DFT results

Within r2SCAN+rVV10, CdMn2Br6 (cadmium manganese bromide) [#162] is found to have a formation energy of -1.38 eV/atom. Phosphorus replacing nitrogen (site 5 of 7) in Hf3Zr3TiN7 (hafnium zirconium titanium nitride) [#107] (x_P = 7.14%) was studied in DFT (r2SCAN), where its density of states within about 0.4 eV of the Fermi level equals 0.355 states/eV per atom. Copper replacing magnesium in double perovskite MgLa2PtO6 (on 1 of 4 sublattice sites) was studied in r2SCAN+D3(BJ), where its net spin moment of the cell equals 1 μB and its largest spin moment on one atom equals 0.638 μB. Within DFT (r2SCAN), Ga substituting for V in rutile VO2 [P42/mnm] (1 in 8) is found to have a lattice constant a of 4.526 Å, a lattice constant c of 2.853 Å, a mean distance from the doped site to its 6 nearest neighbours of 1.977 Å and a change in volume per atom of 0.182 %. Within B3PW91, tellurium replacing selenium (next to 1 Ge and 1 Si) in SnGe2SiSe8 [#81] (on 1 of 16 sublattice sites) is found to have a calculated widest gap near the Fermi level of 2.769 eV and a calculated gap between filled and empty levels of 2.769 eV. Within r2SCAN+D3(BJ), Ga2SeS [R3m] is found to have a lattice constant a of 3.667 Å, a lattice constant c of 23.63 Å, a density of 4.535 g/cm³, a mean distance to the nearest neighbour of 2.392 Å and a mean spacing of the layers of 7.876 Å. Within rVV10, phosphorus replacing sulfur (2-fold site) in PtGeS2Se [#12] (x_P = 5%) (remark: doubtful) is found to have a calculated widest gap near the Fermi level of 0.250 eV. Within r2SCAN+SOC, Pb substituting for Zr in ZrTe [P-6m2] (1 in 18) (remark: doubtful: it includes the strain energy of another functional's geometry) is found to have a substitution energy of 3.25 eV. Within DFT (PBEsol), intermetallic Cu3Ag2Al4 [#44] is found to have a density of states within about 0.4 eV of the Fermi level of 0.310 states/eV per atom and an energy of mixing from Cu5Al4 and Ag5Al4 in the I4/mmm structure of 37.91 meV/atom. The (110) face of intermetallic MnCu2Ga [#225] (film thickness 4.1 Å) was studied in BEEF-vdW, where its magnetic moment equals 1.05 μB/atom. SnGe2Si9 [#8] was studied in hybrid DFT (HSE06), where its calculated widest gap near the Fermi level equals 0.876 eV and its calculated gap between filled and empty levels equals 0.876 eV. Within HISS, the (100) face of CdHg4S2Se3 [#44] (film thickness 8.5 Å) is found to have a calculated smallest direct gap of 1.737 eV. Within DFT (PBEsol), Mg2Zn3S2Te3 [#160] is found to have a volume of 26.0 Å³/atom. Within hybrid DFT (HSE06), the (001) face of Na2ThAg2Se4 (sodium thorium silver selenide) [#12] (film thickness 6.9 Å) is found to have an electron affinity of 2.17 eV. Within BEEF-vdW, the (001) face of FeCr2S4 (iron chromium sulfide) [#12] (film thickness 15.3 Å) (remark: doubtful: the result may have an error that comes from the set-up or the analysis) is found to have a work function of 5.25 eV. YPSe4 [#2] was studied in PET-MAD-S 1.6+D3(BJ) (machine-learned potential), where its formation energy equals -1.02 eV/atom.